- Pt3MoSe2Te6 in P3m1: HSE (remark: doubtful: it includes the strain energy of another functional's geometry) E_form -0.13 eV atom⁻¹
- PtSi2 in Pnnm: vdW-DF3-opt2 E_form -0.43 eV atom⁻¹
- Zr2PdNiZn2In2 in P-4m2: MACE-MPA-0 (machine-learned potential) E_form -0.38 eV atom⁻¹
- Rb2AuCl in R-3m: SevenNet-l3i5 (machine-learned potential) E_form -1.12 eV atom⁻¹
- TaZn in P4/mmm: PET-MAD-S 1.6 (machine-learned potential) E_form -0.06 eV atom⁻¹
- Mg2AsP3 in C2: TPSS E_form -0.42 eV atom⁻¹
- TaZnGe2 in P4/mmm: HSE (remark: doubtful: it includes the strain energy of another functional's geometry) E_form 0.13 eV atom⁻¹
- Ir2NiCuAl4 in Cmmm: MACE-MPA-0 (machine-learned potential) E_form -0.69 eV atom⁻¹
- YScPd2Ga2 in P-3m1: r²SCAN E_form -0.93 eV atom⁻¹
- InGaSn2 in P4/mmm: GGA-PBEsol E_form 0.01 eV atom⁻¹
- ZrAuGa in P-6m2: r²SCAN+SOC E_form -0.72 eV atom⁻¹
- Ba2O5I in C2: DFT-LDA (remark: doubtful: it includes the strain energy of another functional's geometry) E_form -2.06 eV atom⁻¹
- RbMgAuSe2 in P2/c: r²SCAN E_form -1.11 eV atom⁻¹
- FeCo3Cu2 in P2/m: PET-OMat-S (machine-learned potential) E_form 0.13 eV atom⁻¹
- Ti6Zn2C in P-62m: MACE-MPA-0 (machine-learned potential) E_form -0.24 eV atom⁻¹
- Ru2Ga3 in I4/mmm: r²SCAN-L E_form -0.30 eV atom⁻¹
- HgIn4As4Se in R3m: r²SCAN+D3(BJ)-ATM (remark: doubtful: it includes the strain energy of another functional's geometry) E_form -0.36 eV atom⁻¹
- MgGa2SeSTe2 in P1: DFT-LDA (remark: doubtful: it includes the strain energy of another functional's geometry) E_form -0.63 eV atom⁻¹
- half-Heusler LuPtBi: SCAN E_form -1.19 eV atom⁻¹
- ZrTiV2Si2 in P4mm: PET-MAD-S 1.6 (machine-learned potential) E_form -0.75 eV atom⁻¹
- HfZrNbTe6 in P3m1: optPBE-vdW E_form -0.70 eV atom⁻¹
- Ba3CaSe4 in Cmmm: PET-OMat-S+D3(BJ) (machine-learned potential) E_form -2.03 eV atom⁻¹
- Ga3AlAsSb3 in Cm: PET-OMAD-S+D3(BJ) (machine-learned potential) E_form -0.10 eV atom⁻¹
- AgInTeSe in P1: PET-OMAD-S (machine-learned potential) E_form -0.24 eV atom⁻¹